crystal  system  method  remark  result
(111) surface of silicon with one Cl atop every top-layer Si atom  etch step Cl2(g) → Cl (held as an anion, near the surface but with no covalent bond to it) + Cl (on its neighbour Si and a further Si), with the surface's Si-Si parted (the first reaction of Cl2 near the Si-Si back bond of (*Si)3SiCl), 1.15 nm² supercell  rev-vdW-DF2//r2SCAN+rVV10  not checked against measurements  adsorption energy E_ads prior to reaction, with negative values for exothermic adsorption -0.13 eV; reaction energy with the separated reactants as the zero of energy 1.22 eV
bare (010) surface of β-Ga2O3  top Ga atom (originally bonded to 3 O) carrying 3 acnac (the surface has 3 H on its O atoms; acnac = 4-iminopent-2-en-2-olate), 1.37 nm² supercell  r2SCAN+rVV10  a state may be metastable; crowded by its periodic images; the surface is metastable, as it has a lower form  net Bader charge on the Ga atom 1.99 e; net Bader charge of all ligands -1.83 e; outward shift of the Ga atom 2.16 Å; bond length from the Ga atom to its nearest bonded surface atom 1.96 Å; remaining back-bond count of the Ga atom to the surface 1